Pb3GeSe4 in P4/mmm, on the lattice of Pb3SnSe4 / HISS / calculated band gap: 0.8 eV
Ce2N2Se in P-3m1 / DFT-PBEsol / calculated band gap: 0.9 eV